{"compound": "GeSiSe₃", "space_group": "P2₁/c, No. 14", "method": "r²SCAN+D4", "static dielectric constant ε_0": 16.1}
{"compound": "Cu4HfTe4", "space_group": "I-42m", "method": "r2SCAN", "static dielectric constant ε_0": 10.3}